Calculated properties

- wurtzite MgSe in P6₃mc, No. 186, Ag-for-Mg substitution, 1 out of 24: WC net spin magnetization integrated over the cell 1 μ_B, maximum atom-resolved spin moment 0.304 μ_B
- orthorhombic Mg₄NiZn in Fmmm, No. 69, Cd-for-Mg substitution (site 2 of 2), 1 out of 16: DFT (PBEsol) near-Fermi-level density of states (DOS, window half-width ≈ 0.4 eV) 0.408 states/eV per atom
- (101)-oriented tetragonal PdNi₂Al₃ surface in P4/mmm, No. 123, 8.3 Å thin film: r2SCAN meta-GGA workfunction 4.5 eV
- monoclinic PtNiZn₃ in C2/c, No. 15: HSE06 hybrid DFT near-Fermi-level density of states (DOS, window half-width ≈ 0.2 eV) 0.232 states/eV per atom
- Fe3B7O13Cl in R3c, neutral B vacancy (site 2 of 3), 48-atom cell, from the pure elements: DFT-LDA (remark: doubtful: it includes the strain energy of another functional's geometry) formation energy 5.5 eV
- (010)-oriented monoclinic Ca₂Fe₂Ge₂N surface in C2/m, No. 12, 5.9 Å thin film: PBEsol+DMFT largest long-lived d-shell local moment in the paramagnetic state 1.825 μ_B, largest unscreened (instantaneous) d-shell local moment 2.342 μ_B
- VSnO4 in I41md, (110) surface, 4.6 Å film: DFT-LDA (remark: doubtful) workfunction 5.9 eV
- TiAg2Cu3Al4 in Cm, Li substituting for Ag (13-fold site), 1 in 6: HSE06 hybrid DFT near-Fermi-level density of states (DOS, window half-width ≈ 0.4 eV) 0.357 states/eV per atom
- Ti4MoBi in C2/m, (010) surface, 3.4 Å film: r2SCAN+SOC near-Fermi-level density of states (DOS, window half-width ≈ 0.2 eV) 1.560 states/eV per atom
- tetragonal CaRu₂P₂ in I4/mmm, No. 139, K-for-Ca substitution, 1 out of 5: r2SCAN meta-GGA substitution energy E_sub 2.0 eV
- trigonal PdCo₂NiGe₂ in P3m1, No. 156: r2SCAN meta-GGA net magnetization 0.4 μB/atom
- monoclinic InGa₂P₃ in P2, No. 3, neutral vacancy on the Ga sublattice (site 3 of 3), 24 atoms/cell: HSE06 hybrid DFT calculated largest gap near EF 1.550 eV, calculated highest occupied to lowest unoccupied eigenvalue gap 0.000 eV
- trirutile NiTa₂O₆: WC (remark: doubtful: it includes the strain energy of another functional's geometry) E_f -2.4 eV atom⁻¹
- Rh3Bi2S2 in I213, P substituting for S, 1 in 8: PET-OMAD-S (machine-learned potential) substitution energy E_sub 0.3 eV
- cubic U₃ReO₁₂ in Im3̄m, No. 229: r2SCAN meta-GGA net magnetization 0.1 μB/atom
- cubic BaSrHgSn in F4̄3m, No. 216, neutral Hg antisite on the Ba site, 32 atoms/cell: HSE06 hybrid DFT (remark: doubtful) calculated largest gap near EF 0.250 eV, calculated highest occupied to lowest unoccupied eigenvalue gap 0.250 eV